Compound, Space group, Method, Remark, Electron effective mass [mₑ]
Sr₂CaSnTe₂Se₂, P2/m, WC, doubtful, 0.36